According to MS2, Cd2Hg2SeSTe2 (space group Pm) (remark: doubtful: it includes the strain energy of another functional's geometry) has an energy of mixing from CdHgSeTe and CdHgSTe in the Pm structure of 5.948 meV/atom.